Simulation summary

Compound	Case	Theory	Remark	log10(r_net / s⁻¹) per site at 150 °C, competing reactions neglected	log10(r_net / s⁻¹) per site at 250 °C, competing reactions neglected	log10(r_net / s⁻¹) per site at 350 °C, competing reactions neglected	log10(r_net / s⁻¹) per site at 450 °C, competing reactions neglected
methylated amorphous SiO2 (a model of SiOCH), with 2.8 Si-CH3 and 1.4 OH per nm², carrying the product of O-H* + Ru(cymene)(chd) → O-Ru(cymene)(chd·H)*	reaction Ru(cymene)(chd·H)* + H2 → RuH(cymene)(chd·H)* + H* (with that H on an atom that held the fragment), 1.45 nm² supercell, gas pressure 10 Pa	transition-state theory on ωB97M-V//r2SCAN+rVV10	not checked against measurements; a by-product's leaving isn't counted; a lower path may exist; a product has no bond to the surface, and might desorb; one patch of a glass that a learned potential made; other bonds change too; the product can fall back, so it assumes a further step that takes 1 s; the slab may have a lower form; with estimated vibrations	-10.0	-7.4	-6.4	-6.9